When P on In's site near the interface of HfO2 on In-terminated InP(001) (3.6 Å into the InP from interface 1, the upper cation-terminated (001) face of InP against HfO2, at a site bonded to 4 P) is calculated with HISS (remark: one site in one model; includes a wider rearrangement of the stack; its depth differs with its charge; the same calculation in HSE06 missed its lab check), the trap energy ET − EV for the +2/0 transition, with respect to the InP valence band is 1.21 eV.